| Compound | Case | Functional | Remark | Result |
|---|---|---|---|---|
| the gas-phase oxidative addition Mo(CO)5 + SiH2Cl2 → MoH(SiHCl2)(CO)5 | - | ωB97X-D3(BJ) | the bond is only partly broken in the product | Si–H distance in the product (broken bond) 1.65 Å; residual Si···H Mayer bond order in the product after cleavage of that bond 0.51; d(Mo–Si) of the new bond in the product 2.56 Å; Mayer bond order of the new Mo-Si bond in the product 0.58; d(Mo–H) of the new bond in the product 1.77 Å; Mayer bond order of the new Mo-H bond in the product 0.44 |
| amorphous SiO2 with 4.1 OH per nm² | surface O atom (bonded to Si, and to Si of the adsorbate; 0.4 Å below the adsorbate-free surface's top heavy atom) beside the adsorbed product of the step O-H* + SiPh(OMe)3 → O-Si(OMe)3* + C6H6, coverage 0.69 per nm² | HSE06 ΔSCF on r2SCAN+rVV10 geometries | its lab check passed, but had no case like this; one small patch, and a learned potential made the glass; the surface is metastable, as it has a lower form; the product may have lower forms | O 1s core-level binding energy (CLBE, from the surface's pre-adsorption vacuum level, aligned to one measured peak) 538.15 eV; O 1s binding energy shift relative to the substrate peak -0.02 eV |